* ordered Ba0.5Ca2.5GaO in I4/mmm: DFT (PBEsol) (remark: doubtful: the cell and its end members may not have kept one structure) energy of mixing from Ca3GaO and Ba3GaO in the Pm-3m structure 25.28 meV/atom